First-principles data

[DFT (PBE)] Li2MoO4 (Fd-3m): Poisson's ratio (Hill) = 0.266, polycrystalline longitudinal elastic wave velocity vl = 5.523 km/s, vt (polycrystal) = 3.121 km/s, elastic Debye temperature θD = 463.0 K
[DFT-LDA] rock salt YSb: Poisson's ratio (Hill) = 0.252, polycrystalline longitudinal elastic wave velocity vl = 4.431 km/s, vt (polycrystal) = 2.552 km/s, elastic Debye temperature θD = 278.6 K
[DFT (PBEsol)] alpha-Sn (Fd-3m, No. 227): Poisson's ratio (Hill) = 0.273, Vickers hardness HV from an empirical formula = 3.337 GPa, polycrystalline longitudinal elastic wave velocity vl = 3.531 km/s, vt (polycrystal) = 1.975 km/s, elastic Debye temperature θD = 200.5 K [lab value: Debye temperature 210 K (gray); Sn (I41/amd): Poisson's ratio 0.34 (298 K), longitudinal speed of sound 3.32 km/s (293 K, isotropic solid), transverse speed of sound 1670 m/s (298 K, rolled); Sn (bct, I41/amd): Vickers hardness 5 kgf/mm² (annealed)]
[PW91] Si3Ge5 (P-43m): Poisson's ratio (Hill) = 0.203, Vickers hardness HV from an empirical formula = 8.076 GPa, polycrystalline longitudinal elastic wave velocity vl = 5.936 km/s, vt (polycrystal) = 3.624 km/s, elastic Debye temperature θD = 420.2 K
[PBE+U] ZnZrF6 (Fm-3m): Poisson's ratio (Hill) = 0.345, polycrystalline longitudinal elastic wave velocity vl = 6.232 km/s, vt (polycrystal) = 3.028 km/s, elastic Debye temperature θD = 396.6 K
[DFT (PBEsol)] wurtzite AlAs (P63mc), on the lattice of GaAs (remark: doubtful): Poisson's ratio (Hill) = 0.275 [lab value: unstrained AlAs (zincblende, F-43m): Poisson's ratio 0.26]
[DFT (r2SCAN)] cubic SrVO3 (Pm-3m, No. 221), pressurized to 12 GPa (remark: doubtful): Poisson's ratio (Hill) = 0.244, polycrystalline longitudinal elastic wave velocity vl = 8.467 km/s, vt (polycrystal) = 4.927 km/s, elastic Debye temperature θD = 736.9 K
[DFT-LDA] cubic SrSnO3 (Pm-3m, No. 221), in the unit cell of SrTiO3: Poisson's ratio (Hill) = 0.297, polycrystalline longitudinal elastic wave velocity vl = 8.234 km/s, vt (polycrystal) = 4.427 km/s, elastic Debye temperature θD = 652.4 K
[DFT (r2SCAN)] cubic Ag2Y (Fd-3m, No. 227), in the unit cell of Li2Y: Poisson's ratio (Hill) = 0.358, polycrystalline longitudinal elastic wave velocity vl = 2.875 km/s, vt (polycrystal) = 1.353 km/s, elastic Debye temperature θD = 156.4 K
[rVV10] rock salt HfC (Fm-3m, No. 225): Poisson's ratio (Hill) = 0.197, polycrystalline longitudinal elastic wave velocity vl = 6.175 km/s, vt (polycrystal) = 3.792 km/s, elastic Debye temperature θD = 532.6 K [lab value: Poisson's ratio 0.166 (NaCl type, 298 K, sample density 11.94 g/cm3, not fully dense), Debye temperature 549 K (NaCl type, calorimetric)]
[WC] perovskite KMgF3: Poisson's ratio (Hill) = 0.232, polycrystalline longitudinal elastic wave velocity vl = 6.503 km/s, vt (polycrystal) = 3.841 km/s, elastic Debye temperature θD = 542.5 K [lab value: Poisson's ratio 0.234 (cubic perovskite, 298 K, Hill average of single-crystal elastic constants, ultrasonic pulse), longitudinal speed of sound 6.683 km/s (perovskite, single crystal, 298 K, Hill average of single-crystal constants, ultrasonic pulse), transverse speed of sound 3.87 km/s (perovskite structure, polycrystal), Debye temperature 557 K (cubic perovskite, 298 K, from elastic constants, from room-temperature elastic constants, Hill average, ultrasonic pulse)]
[DFT (PBEsol)] cubic La3InSi (Pm-3m, No. 221): Poisson's ratio (Hill) = 0.265, polycrystalline longitudinal elastic wave velocity vl = 3.677 km/s, vt (polycrystal) = 2.079 km/s, elastic Debye temperature θD = 209.7 K
[DFT (PBEsol)] zinc blende InP: Poisson's ratio (Hill) = 0.292, Vickers hardness HV from an empirical formula = 4.935 GPa, polycrystalline longitudinal elastic wave velocity vl = 4.823 km/s, vt (polycrystal) = 2.615 km/s, elastic Debye temperature θD = 295.8 K [lab value: Poisson's ratio 0.369 (zincblende, 300 K, stress and strain within {111} plane; derived from measured elastic constants, ultrasonic wave velocity), microindentation hardness 4.1 GPa, longitudinal speed of sound 5.13 km/s (zincblende, 300 K), transverse speed of sound 3.1 km/s, Debye temperature 322 K (calorimetric, low-temperature specific heat)]
[DFT (r2SCAN)] C (Fd-3m): Poisson's ratio (Hill) = 0.071, Vickers hardness HV from an empirical formula = 82.73 GPa, polycrystalline longitudinal elastic wave velocity vl = 18.33 km/s, vt (polycrystal) = 12.46 km/s, elastic Debye temperature θD = 2271 K [lab value: Poisson's ratio 0.07 (diamond, 298 K), Vickers hardness 7000 kgf/mm² (diamond), longitudinal speed of sound 18200 m/s (diamond, natural diamond), transverse speed of sound 12300 m/s (diamond), Debye temperature 1860 K (diamond, 3-layer polytype, calorimetric, fitted where Cm = half of 3R)]
[DFT (PBEsol)] cubic BaAl2 (Fd-3m, No. 227): Poisson's ratio (Hill) = 0.209, polycrystalline longitudinal elastic wave velocity vl = 4.617 km/s, vt (polycrystal) = 2.799 km/s, elastic Debye temperature θD = 316.5 K
[DFT (r2SCAN)] cubic GeTiO3: Poisson's ratio (Hill) = 0.300, polycrystalline longitudinal elastic wave velocity vl = 8.147 km/s, vt (polycrystal) = 4.352 km/s, elastic Debye temperature θD = 641.6 K
[DFT (PBEsol)] AuAg3 (Pm-3m), on the lattice of AuZn3: Poisson's ratio (Hill) = 0.387, polycrystalline longitudinal elastic wave velocity vl = 4.886 km/s, vt (polycrystal) = 2.097 km/s, elastic Debye temperature θD = 288.6 K
[DFT (PBEsol)] Cs3Bi (Fm-3m): Poisson's ratio (Hill) = 0.292
[r2SCAN+SOC] ReO3-type WO3, in the unit cell of ReO3: Poisson's ratio (Hill) = 0.294, polycrystalline longitudinal elastic wave velocity vl = 8.232 km/s, vt (polycrystal) = 4.446 km/s, elastic Debye temperature θD = 626.0 K [lab value: unstrained WO3 (phase not stated): Debye temperature 380 K (1 to 55 K, calorimetric, heat capacity)]
[DFT (PBEsol)] cubic SiAs2 (Pa-3, No. 205), in the unit cell of SiP2: Poisson's ratio (Hill) = 0.298, polycrystalline longitudinal elastic wave velocity vl = 6.960 km/s, vt (polycrystal) = 3.735 km/s, elastic Debye temperature θD = 499.5 K
[DFT-LDA] zinc blende ZnS: Poisson's ratio (Hill) = 0.312, polycrystalline longitudinal elastic wave velocity vl = 5.580 km/s, vt (polycrystal) = 2.920 km/s, elastic Debye temperature θD = 366.5 K [lab value: Poisson's ratio 0.29 (sphalerite, CVD material), longitudinal speed of sound 5.51 km/s (β), transverse speed of sound 2.56 km/s (sphalerite), Debye temperature 315 K (zincblende)]
[DFT (PBEsol)] cubic RbPbBr3, in the unit cell of CsPbBr3: Poisson's ratio (Hill) = 0.331
[DFT (PBEsol)] cubic ScInO3 (Pm-3m, No. 221): Poisson's ratio (Hill) = 0.367, polycrystalline longitudinal elastic wave velocity vl = 6.005 km/s, vt (polycrystal) = 2.750 km/s, elastic Debye temperature θD = 393.3 K
[DFT (PBEsol)] cubic Hf3MoC4 (Pm-3m, No. 221): Poisson's ratio (Hill) = 0.214, polycrystalline longitudinal elastic wave velocity vl = 6.666 km/s, vt (polycrystal) = 4.023 km/s, elastic Debye temperature θD = 584.8 K